Calculated properties

With PBE+D3(BJ), we obtain for Zn2SSe(010) surface in Pmc21, no. 26 (6.7 Å thick film) (remark: doubtful: it includes the strain energy of another functional's geometry) a surface energy of 0.5 J/m². With PBE, we obtain for δ′-niobium nitride(10-10) surface (7.7 Å thick film) a surface energy of 2.2 J/m². Calculations on the (110) surface of Mo in Im-3m (20.1 Å film) with PBEsol (remark: doubtful: it includes the strain energy of another functional's geometry) yield a surface energy of 3.2 J/m². Experimentally, Mo (bcc, Im-3m) has a mean surface energy of 2.2 J/m². With MACE-MPA-0 (machine-learned potential), we obtain for the (010) surface of MgZn2Se3 in Imm2 (18.3 Å film) a surface energy of 0.3 J/m². Calculations on HfZrCN(11-20) surface in R3m, no. 160 (9.8 Å thick film) with PBEsol (remark: doubtful: it includes the strain energy of another functional's geometry) yield a surface energy of 3.5 J/m². Calculations on the (100) surface of PNbS4 in I-4 (14.1 Å film) with revPBE (remark: doubtful: it includes the strain energy of another functional's geometry) yield a surface energy of -0.2 J/m². Calculations on the (010) surface of In3AlP2As2 in Cm (8.3 Å film) with PBEsol yield a surface energy of 0.6 J/m². Calculations on the (010) surface of Ag3O4 in P21/c (9.3 Å film) with PBE yield a surface energy of 0.9 J/m². Calculations on the (10-10) surface of zirconium nitride (ZrN) in P63/mmc, no. 194 (11.0 Å thick film) with r2SCAN (remark: doubtful: it includes the strain energy of another functional's geometry) yield a surface energy of 2.2 J/m². Calculations on RuGe(110) surface in Pm-3m, no. 221 (4.2 Å thick film) with PBEsol yield a surface energy of 1.7 J/m². Calculations on the (111) surface of Cs2SeBr6 in Fm-3m (18.5 Å film) with r2SCAN yield a surface energy of 0.1 J/m². With PBEsol, we obtain for Al4PAs3(010) surface in Cm, no. 8 (4.0 Å thick film) a surface energy of 0.7 J/m².